Computed values

crystal  symmetry  case  method  energy of formation [eV per atom]  expt.
Hf2Ti2C3  No. 12  -  r²SCAN  -0.96  -
Ag2OF  No. 12  -  r²SCAN  -0.64  -
Fe3RuAl8  P42/mnm  -  PBEsol  -0.43  -
LaNbO3(O2)  P21/c  -  r²SCAN+rVV10  -2.82  -
TiMo3B8  No. 187  -  r²SCAN  -0.59  -
LaInGa2O6  C2/c  -  r²SCAN  -2.48  -
Nb3InBi  No. 129  -  r²SCAN+rVV10  -0.06  -
In2RuO5  No. 62  -  r²SCAN  -1.36  -
SnWSe5  P63mc  -  r²SCAN+rVV10  -0.22  -
CuCdO2  No. 11  -  r²SCAN+U  -0.99  -
NiAl2O5  No. 2  -  r²SCAN+U  -2.37  -
SrRu2Te5  No. 14  -  r²SCAN  -0.76  -
LaIrCl  No. 166  -  r²SCAN+rVV10  -1.68  -
MgHfZn2  I4/mmm  -  PBEsol  -0.18  -
TlPd2TiO5  No. 99  -  r²SCAN  -1.29  -
Ba2CuZrN3  No. 129  -  r²SCAN  -1.04  -
Ni2CoMoO6  No. 7  -  r²SCAN+U  -1.49  -
Y2ScNi2Bi5  P-4m2  -  r²SCAN+rVV10  -0.65  -
Bi2O3  Pnma  -  r²SCAN  -1.25  Bi2O3 (monoclinic, P21/c): formation enthalpy -574 kJ/mol (298 K)
Pt4Ge5  No. 62  -  r²SCAN  -0.43  -
Sc2MoO6  No. 60  -  r²SCAN  -3.09  -
Hf2MoO7  No. 2  -  r²SCAN+rVV10  -3.04  -
NiCuSi2  No. 115  no spin  r²SCAN  -0.26  -
La2Sn2O5  No. 11  -  r²SCAN+rVV10  -2.73  -